Computed values

compound  space group  case  functional  remark  result
V2AlC MAX phase  -  -  r2SCAN + Boltzmann transport  this method missed its lab check  phonon-limited resistivity at 673 K (along a) 36.2 μΩ cm; phonon-limited resistivity at 673 K (along c) 152 μΩ cm; phonon-limited resistivity at 673 K (averaged over directions) 48.5 μΩ cm
YCo2B2  I4/mmm, no. 139  -  RPBE + Boltzmann transport  the same calculation in r2SCAN missed its lab check  phonon-limited resistivity at 673 K (along a) 41.3 μΩ cm; phonon-limited resistivity at 673 K (along c) 26.5 μΩ cm; phonon-limited resistivity at 673 K (averaged over directions) 34.9 μΩ cm
D022 Al3Nb  -  D022 structure  RPBE + Boltzmann transport  the same calculation in r2SCAN missed its lab check  phonon-limited resistivity at 673 K (along a) 69.6 μΩ cm; phonon-limited resistivity at 673 K (along c) 41.4 μΩ cm; phonon-limited resistivity at 673 K (averaged over directions) 56.7 μΩ cm
CaAg  Cmcm  -  r2SCAN + spin-orbit coupling + Boltzmann transport  the same calculation in r2SCAN missed its lab check  phonon-limited resistivity at 673 K (along a) 32.2 μΩ cm; phonon-limited resistivity at 673 K (along b) 29.8 μΩ cm; phonon-limited resistivity at 673 K (along c) 16.0 μΩ cm; phonon-limited resistivity at 673 K (averaged over directions) 23.6 μΩ cm
HfCo2Si2  I4/mmm, no. 139  -  r2SCAN + spin-orbit coupling + Boltzmann transport  the same calculation in r2SCAN missed its lab check  phonon-limited resistivity at 673 K (along a) 46.6 μΩ cm; phonon-limited resistivity at 673 K (along c) 19.1 μΩ cm; phonon-limited resistivity at 673 K (averaged over directions) 31.5 μΩ cm
Ta3AlC2  P63/mmc, no. 194  -  RPBE + Boltzmann transport  the same calculation in r2SCAN missed its lab check  phonon-limited resistivity at 673 K (along a) 66.5 μΩ cm; phonon-limited resistivity at 673 K (along c) 101 μΩ cm; phonon-limited resistivity at 673 K (averaged over directions) 75.1 μΩ cm
hexagonal close-packed Pb  -  -  RPBE + Boltzmann transport  the phonons aren't converged; the lattice has imaginary phonons at 295 K in one or more functionals; the mean free path is too short for Boltzmann transport to be reliable  phonon-limited resistivity at 673 K (along a) 57.2 μΩ cm; phonon-limited resistivity at 673 K (along c) 50.3 μΩ cm; phonon-limited resistivity at 673 K (averaged over directions) 54.7 μΩ cm
orthorhombic Cu3Ge  -  with the a axis shorter than b  PBEsol + Boltzmann transport  the same calculation in r2SCAN missed its lab check  phonon-limited resistivity at 673 K (along a) 14.2 μΩ cm; phonon-limited resistivity at 673 K (along b) 17.2 μΩ cm; phonon-limited resistivity at 673 K (along c) 21.8 μΩ cm; phonon-limited resistivity at 673 K (averaged over directions) 17.2 μΩ cm
CuAuSn  I4/mmm, no. 139  -  r2SCAN + Boltzmann transport  this method missed its lab check  phonon-limited resistivity at 673 K (along a) 21.3 μΩ cm; phonon-limited resistivity at 673 K (along c) 35.4 μΩ cm; phonon-limited resistivity at 673 K (averaged over directions) 24.6 μΩ cm
alpha-Ti  -  -  PBEsol + Boltzmann transport  the lattice has imaginary phonons at 295 K in one or more functionals; the mean free path is too short for Boltzmann transport to be reliable  phonon-limited resistivity at 673 K (along a) 112 μΩ cm; phonon-limited resistivity at 673 K (along c) 108 μΩ cm; phonon-limited resistivity at 673 K (averaged over directions) 111 μΩ cm
SrCu2Si2  I4/mmm, no. 139  -  RPBE + Boltzmann transport  the same calculation in r2SCAN missed its lab check  phonon-limited resistivity at 673 K (along a) 30.5 μΩ cm; phonon-limited resistivity at 673 K (along c) 19.1 μΩ cm; phonon-limited resistivity at 673 K (averaged over directions) 25.4 μΩ cm
D019 Ni3Sn  -  -  r2SCAN + Boltzmann transport  this method missed its lab check  phonon-limited resistivity at 673 K (along a) 39.9 μΩ cm; phonon-limited resistivity at 673 K (along c) 16.0 μΩ cm; phonon-limited resistivity at 673 K (averaged over directions) 26.6 μΩ cm
LuNi2Ge2  I4/mmm, no. 139  -  r2SCAN + spin-orbit coupling + Boltzmann transport  the same calculation in r2SCAN missed its lab check  phonon-limited resistivity at 673 K (along a) 68.3 μΩ cm; phonon-limited resistivity at 673 K (along c) 35.3 μΩ cm; phonon-limited resistivity at 673 K (averaged over directions) 52.1 μΩ cm
Ta2Be  I4/mcm, no. 140  -  r2SCAN + Boltzmann transport  this method missed its lab check; the mean free path is too short for Boltzmann transport to be reliable  phonon-limited resistivity at 673 K (along a) 89.5 μΩ cm; phonon-limited resistivity at 673 K (along c) 55.5 μΩ cm; phonon-limited resistivity at 673 K (averaged over directions) 74.3 μΩ cm
Cu2As  P4/nmm, no. 129  -  RPBE + Boltzmann transport  the same calculation in r2SCAN missed its lab check  phonon-limited resistivity at 673 K (along a) 37.3 μΩ cm; phonon-limited resistivity at 673 K (along c) 47.0 μΩ cm; phonon-limited resistivity at 673 K (averaged over directions) 40.0 μΩ cm
RhTe  P63/mmc  -  RPBE + Boltzmann transport  the same calculation in r2SCAN missed its lab check  phonon-limited resistivity at 673 K (along a) 64.9 μΩ cm; phonon-limited resistivity at 673 K (along c) 56.0 μΩ cm; phonon-limited resistivity at 673 K (averaged over directions) 61.6 μΩ cm
eta2-CuAl  -  -  r2SCAN + Boltzmann transport  this method missed its lab check  phonon-limited resistivity at 673 K (xx, along a) 14.3 μΩ cm; phonon-limited resistivity at 673 K (yy, along b) 9.85 μΩ cm; phonon-limited resistivity at 673 K (zz) 11.8 μΩ cm; phonon-limited resistivity at 673 K (xz) 1.67 μΩ cm; phonon-limited resistivity at 673 K (averaged over directions) 11.6 μΩ cm
SnP  I4mm  -  RPBE + Boltzmann transport  the same calculation in r2SCAN missed its lab check  phonon-limited resistivity at 673 K (along a) 18.2 μΩ cm; phonon-limited resistivity at 673 K (along c) 161 μΩ cm; phonon-limited resistivity at 673 K (averaged over directions) 25.8 μΩ cm
hexagonal close-packed Re  -  -  r2SCAN + Boltzmann transport  the phonons aren't converged; the lattice has imaginary phonons at 295 K in one or more functionals  phonon-limited resistivity at 673 K (along a) 40.8 μΩ cm; phonon-limited resistivity at 673 K (along c) 29.0 μΩ cm; phonon-limited resistivity at 673 K (averaged over directions) 35.9 μΩ cm
CaCu5-type YCu5  P6/mmm, no. 191  -  r2SCAN + spin-orbit coupling + Boltzmann transport  the same calculation in r2SCAN missed its lab check  phonon-limited resistivity at 673 K (along a) 30.7 μΩ cm; phonon-limited resistivity at 673 K (along c) 13.8 μΩ cm; phonon-limited resistivity at 673 K (averaged over directions) 21.8 μΩ cm
tetragonal Pt2Si  -  -  r2SCAN + Boltzmann transport  this method missed its lab check  phonon-limited resistivity at 673 K (along a) 11.1 μΩ cm; phonon-limited resistivity at 673 K (along c) 8.06 μΩ cm; phonon-limited resistivity at 673 K (averaged over directions) 9.86 μΩ cm
hexagonal RhB  -  -  PBEsol + Boltzmann transport  the same calculation in r2SCAN missed its lab check  phonon-limited resistivity at 673 K (along a) 22.4 μΩ cm; phonon-limited resistivity at 673 K (along c) 14.0 μΩ cm; phonon-limited resistivity at 673 K (averaged over directions) 18.6 μΩ cm
Ni2B  I4/mcm  -  RPBE + Boltzmann transport  the same calculation in r2SCAN missed its lab check  phonon-limited resistivity at 673 K (along a) 28.1 μΩ cm; phonon-limited resistivity at 673 K (along c) 18.7 μΩ cm; phonon-limited resistivity at 673 K (averaged over directions) 24.1 μΩ cm
LuSi  Cmcm, no. 63  -  r2SCAN + spin-orbit coupling + Boltzmann transport  the same calculation in r2SCAN missed its lab check  phonon-limited resistivity at 673 K (along a) 126 μΩ cm; phonon-limited resistivity at 673 K (along b) 76.8 μΩ cm; phonon-limited resistivity at 673 K (along c) 22.9 μΩ cm; phonon-limited resistivity at 673 K (averaged over directions) 46.4 μΩ cm